ωB97X-D3(BJ) run on gaseous Ni(CO)2(N2), name: dicarbonyl(dinitrogen)nickel finished: zero-point energy = 0.638 eV, lowest harmonic wavenumber = 64 cm-1, highest harmonic wavenumber = 2428 cm-1
ωB97X-D3(BJ) run on gaseous In(dmp), name: (3-dimethylaminopropyl)indium finished: zero-point energy = 4.556 eV
ωB97X-D3(BJ) run on gaseous NbOBr2, name: dibromooxoniobium finished: zero-point energy = 0.124 eV
ωB97X-D3(BJ) run on gaseous TaCl(NH2)⁺, triplet, cation of: amidochlorotantalum (remark: a ground state's spin is unsure) finished: zero-point energy = 0.709 eV, lowest harmonic wavenumber = 110 cm-1, highest harmonic wavenumber = 3581 cm-1
ωB97X-D3(BJ) run on gaseous La(OMe)3⁺, doublet, cation of: trimethoxolanthanum finished: zero-point energy = 3.283 eV
ωB97X-D3(BJ) run on gaseous HfH(vinyl)3⁻, doublet, rearranged, anion of: hydridotrivinylhafnium finished: zero-point energy = 3.404 eV
ωB97X-D3(BJ) run on gaseous ZnMe(hmds)⁺, doublet, cation of: (bis(trimethylsilyl)amido)(methyl)zinc finished: zero-point energy = 7.222 eV
ωB97X-D3(BJ) run on gaseous ZrI3⁺, singlet, cation of: zirconium triiodide finished: zero-point energy = 0.065 eV
ωB97X-D3(BJ) run on gaseous InHI2⁻, doublet, anion of: hydridodiiodoindium finished: zero-point energy = 0.176 eV
ωB97X-D3(BJ) run on gaseous Ta(NtBu)(NMe2)3⁻, doublet, anion of: (tert-butylimido)tris(dimethylamido)tantalum (remark: the ion is at best metastable) finished: zero-point energy = 10.043 eV
ωB97X-D3(BJ) run on gaseous Ag(Me-amd), name: (N,N'-dimethylacetamidinato)silver finished: zero-point energy = 3.562 eV
ωB97X-D3(BJ) run on gaseous BF3(NHMe2)⁺, doublet, in loosely held pieces, cation of: (dimethylamine)trifluoroboron finished: zero-point energy = 2.828 eV
ωB97X-D3(BJ) run on gaseous TaMeCl2⁻, doublet, anion of: dichloro(methyl)tantalum (remark: a ground state's spin is unsure) finished: zero-point energy = 0.977 eV, lowest harmonic wavenumber = 64 cm-1, highest harmonic wavenumber = 3089 cm-1
ωB97X-D3(BJ) run on gaseous Rh(NH2)(OAc)2⁻, doublet, rearranged, anion of: bis(acetato)(amido)rhodium finished: zero-point energy = 3.485 eV
ωB97X-D3(BJ) run on gaseous MoOF4⁺, doublet, cation of: tetrafluorooxomolybdenum finished: zero-point energy = 0.325 eV, lowest harmonic wavenumber = 49 cm-1, highest harmonic wavenumber = 1199 cm-1
ωB97X-D3(BJ) run on gaseous W(tBu)Cl5, name: (tert-butyl)pentachlorotungsten finished: zero-point energy = 3.549 eV
ωB97X-D3(BJ) run on gaseous SnFCl3⁻, doublet, anion of: trichlorofluorotin finished: zero-point energy = 0.116 eV, lowest harmonic wavenumber = 23 cm-1, highest harmonic wavenumber = 570 cm-1
ωB97X-D3(BJ) run on gaseous SiCl2(NH2)2⁻, doublet, anion of: diaminodichlorosilane (remark: the ion is at best metastable) finished: zero-point energy = 1.512 eV
ωB97X-D3(BJ) run on gaseous La(OMe)2⁺, singlet, cation of: dimethoxolanthanum finished: zero-point energy = 2.260 eV
ωB97X-D3(BJ) run on gaseous HfS2, name: hafnium disulfide finished: zero-point energy = 0.074 eV
ωB97X-D3(BJ) run on gaseous Ru(allyl)2⁻, doublet, anion of: bis(allyl)ruthenium finished: zero-point energy = 3.783 eV
ωB97X-D3(BJ) run on gaseous PO(OMe)2, name: dimethoxooxophosphorus finished: zero-point energy = 2.462 eV
ωB97X-D3(BJ) run on gaseous HfF(OH)3, name: fluorotrihydroxohafnium finished: zero-point energy = 1.046 eV, lowest harmonic wavenumber = 115 cm-1, highest harmonic wavenumber = 4042 cm-1
ωB97X-D3(BJ) run on gaseous FeCl(CO)2, name: dicarbonylchloroiron (remark: a ground state's spin is unsure) finished: zero-point energy = 0.429 eV, lowest harmonic wavenumber = 53 cm-1, highest harmonic wavenumber = 2216 cm-1